Calculated properties

DFT (PBEsol) predicts that the band of the bend of GeH bonded to three Si (2 modes per cell) at the reacting site after the step H2O(g) → OH* + H* (at the two atoms of one dimer (bare Si and bare Ge)) on clean Si(001)-2×1 (2.4 nm² cell) (remark: not checked against measurements; the product may have lower forms) has an infrared intensity (per cell, field normal to the surface) of 0.4 km/mol.
HSE06 hybrid DFT predicts that the point defect Hf_Mg in B1 MgO (charge +1, spin 1/2, about D4h symmetry, nucleus: O with 5 Mg at 2.07 to 2.14 Å and 1 Hf at 2.17 Å, 2.17 Å from the atom with the most spin, mean of 4 alike) has an isotropic ¹⁷O hyperfine coupling a of -0.27 MHz, an axial ¹⁷O hyperfine coupling b (A∥ = a + 2b) of -7.29 MHz, a quadrupole coupling eQVzz/h of ¹⁷O of 0.95 MHz, a field-gradient asymmetry η of 0.46, a net spin on the atom (in its Voronoi cell) of 0.065 electrons and a net p spin on the atom (in its PAW sphere) of 0.020 electrons.
PBEsol on HSE06 geometries gives the Fe_Ga–Sn_Ga center in hexagonal GaN (charge +1, spin 5/2, about Cs symmetry, nucleus: Sn with 4 N at 2.03 to 2.04 Å, part of the defect, 3.24 Å from the atom with the most spin) a net spin on the atom (in its Voronoi cell) of 0.012 electrons.
rev-vdW-DF2 predicts that the elementary step HCOOH* → HCOO* + H* on CO-covered Mo(110) with 10.7 preadsorbed CO per nm² (1.12 nm² cell) (remark: this method missed its lab check on clean surfaces' barriers) has an activation barrier from the adsorbed reactant of 0.84 eV, a reverse activation barrier from the separately adsorbed products of 1.73 eV and an energy of the transition state less that on the clean surface, both relative to the gas of 1.21 eV.